formula	system	theory	remark	Mo 3d5/2 BE (vs. EF, one-point calibration to experiment) [eV]	Mo 3d5/2 binding energy shift relative to the substrate peak [eV]	initial-state term of ΔEB(Mo 3d5/2) relative to the substrate line [eV]	screening component of the substrate-referenced molybdenum 3d5/2 binding-energy shift [eV]
O-covered Mo(110) (0.50 ML, threefold sites, 2×1)	surface Mo atom (bonded to O and 10 Mo, and to Cl of the adsorbate; 1.1 Å below the adsorbate-free surface's top heavy atom; one of 4 alike) beside reacted TaCl5 (split into Cl4Ta (on Mo and O) and Cl (on Mo)), adsorbed at an areal density of 0.89/nm²	r2SCAN ΔSCF on r2SCAN+rVV10 geometries	its lab check passed, but had no case like this; other products may be lower	228.09	0.19	0.34	-0.15